Q: What does r2SCAN+SOC give for Ba2SrGa3 [P-1]?
A: The formation energy from the elements is -0.48 eV atom⁻¹.

Task: estimate the HSE06 result for ReFeB2 [Amm2] (remark: doubtful).
Answer: formation energy from the elements -0.18 eV atom⁻¹

Task: estimate the AM05 result for Sc2Ru3Ir [No. 166] (remark: doubtful: it includes the strain energy of another functional's geometry).
Answer: formation energy from the elements -0.41 eV atom⁻¹

Task: estimate the HSE06 result for TiZrSe3Te [No. 156] (remark: doubtful: it includes the strain energy of another functional's geometry).
Answer: formation energy from the elements -1.25 eV atom⁻¹